First-principles data

r2SCAN+rVV10 gives the Hf_{Ta} defect in KGeTaS5 (P-1) (1 in 6) (remark: doubtful: it includes the strain energy of another functional's geometry) a substitutional energy of -0.6 eV. vdW-DF3-opt2 gives NbRhCuIn (F-43m) (remark: doubtful: it includes the strain energy of another functional's geometry) an enthalpy of formation of -0.2 eV/atom. r2SCAN+SOC gives the Sb_{Mo} defect in ordered W0.5Mo0.5O2 (C2/m) (1 in 6) (remark: doubtful: it includes the strain energy of another functional's geometry) a substitutional energy of 4.3 eV. PBEsol predicts that the Mn_{Ta} defect in M-type lutetium orthotantalate (C2/c) (1 in 4) has a total spin magnetic moment of the cell of 2 μ_B and a max. atomic spin moment m_s of 1.529 μ_B. r²SCAN predicts that the V_{O}^0 defect (site 3 of 7) in LiBi4Nb3O14 (C2/c) (44-atom cell, from the pure elements) (remark: doubtful: the cell isn't fully relaxed) has a formation enthalpy of 4.6 eV. HSE12 predicts that the (11-20) surface of CaAlSiH (P3m1) (6.2 Å film) has a calculated energy band gap of 1.1 eV. HSE06 predicts that a (110) slab of ordered Hg0.5Zn0.5Se0.5Te0.5 (Pmn21) (7.7 Å film) has a calculated lowest direct bandgap of 2.083 eV. PBEsol predicts that the Al_{Zn} defect (next to 3 Au and 9 Zn) in AuZn5 (P-62m) (20% Al) has a DOS near E_F (about ±0.4 eV) of 0.186 states/eV per atom. PBEsol gives the Cr_{Ge} defect in Ge2As2Te5 (P-3m1) (1 in 8) (remark: doubtful: the run may have ended in a false, metastable or unconverged electronic or spin state) a total spin magnetic moment of the cell of 0.000 μ_B and a max. atomic spin moment m_s of 0.000 μ_B. r2SCAN+SOC predicts that a neutral Ir-on-La antisite in LaIrSbO (P4/nmm) (32-atom cell, from the pure elements) has a formation enthalpy of 7.0 eV. PBEsol+U gives a (010) slab of CdSnZnO3 (P21/m) (8.8 Å film) (remark: doubtful: it includes the strain energy of another functional's geometry) a surface energy γ of 0.6 J m⁻². optB86b-vdW gives MgLaIrSi2 (I-4m2) (remark: doubtful: it includes the strain energy of another functional's geometry) an enthalpy of formation of -0.7 eV/atom. r²SCAN predicts that the V_{Pt}^0 defect (next to 6 Ca and 3 Sn) in CaPtSn (P31m) (27-atom cell) has a DOS near E_F (about ±0.4 eV) of 0.447 states/eV per atom. EAM (force field) predicts that a (10-11) slab of mu-Ta6Fe7 (8.2 Å film) has a surface energy γ of 2.6 J m⁻². r²SCAN predicts that the Nb_{Ta} defect in TaNi3 (Pm-3n) (1 in 8) has a DOS near E_F (about ±0.4 eV) of 0.843 states/eV per atom. rVV10 predicts that MoVSn2S8 (P3m1) (remark: doubtful: the average over energy may be far from the value at the Fermi level itself, and can even change the other way) has a spin polarization near E_F of -5.78 %. PBEsol predicts that Rh2NiZn3 (P-3m1) has a DOS near E_F (about ±0.4 eV) of 0.543 states/eV per atom, an arithmetic mean of the Voigt and Reuss shear moduli of 74.21 GPa, a Hill Young's modulus E_H of 197.2 GPa, a C11 of 319.7 GPa, a C12 of 140.6 GPa and a C13 of 112.8 GPa. r²SCAN gives a (110)-oriented film of Sr2AuBi (about 8 Å thick, with Sb for the outermost Bi) an ionization potential (IP) of 3.1 eV. LDA gives a (11-20) slab of MgPb4S2Se3 (R3m) (8.3 Å film) (remark: doubtful: the cells may differ in a second way, such as a distortion that only some of them made, so their differences needn't come from the stated change) a CBM depth below vacuum of 3.6 eV. HSE06 gives CuAg3Cd2Ge2S2Te6 (P1) a mixing enthalpy with respect to Cm Cu2CdGeSTe3 and Cm Ag2CdGeSTe3 of 4.179 meV atom⁻¹. TM predicts that As substituting for Si (8-fold site) in LaRh6Si4 (P-6m2) (1 in 12) has a DOS near E_F (about ±0.4 eV) of 0.376 states/eV per atom. r²SCAN gives the (11-20) surface of NaYSSe (R3m) (4.0 Å film) a CBM depth below vacuum of 2.4 eV. PBEsol gives Y3InO (P63/mmc) a C33 of 151.1 GPa, a C44 of 44.06 GPa and a ν_VRH of 0.235. r²SCAN gives a (11-20) slab of ordered Hf0.5Ti0.5Pd2Al (P-6m2) (4.2 Å film) an average distance from each atom to its closest neighbor of 2.548 Å, a distance between the top and bottom atomic planes of the slab of 2.238 Å and a shortest interatomic distance of 2.513 Å. r²SCAN gives a (101)-oriented film of SrNi4Sn2 (about 8 Å thick, with Cu for the outermost Ni) a calculated energy band gap of 0.0 eV. PBEsol gives the Sb_{Sn} defect in Mg3Au4Sn (Im-3m) (1 in 4) a substitutional energy of 0.5 eV. r2SCAN+SOC predicts that a (001)-oriented film of Ti2Rh3 (about 8 Å thick, with Ni for the outermost Rh) has an electron work function of 5.0 eV. AM05 gives a (101) slab of Y5NiAu4 (P4/mmm) (13.8 Å film) an electron work function of 2.8 eV. r2SCAN+rVV10 gives the Ge_{As} defect in scheelite-type lanthanum orthoarsenate (1 in 4) a substitutional energy of 1.4 eV. r²SCAN gives a 2D sheet of uranyl metaborate an ionization potential (IP) of 8.2 eV. r²SCAN predicts that a (11-20) slab of GeSi6C (R3m) (9.2 Å film) has an average distance from each atom to its closest neighbor of 2.169 Å, a distance between the top and bottom atomic planes of the slab of 8.331 Å and a shortest interatomic distance of 1.787 Å. MACE-MPA-0 (machine-learned potential) gives BaS6 (C2/c) a cell volume per atom of 29 A^3/atom.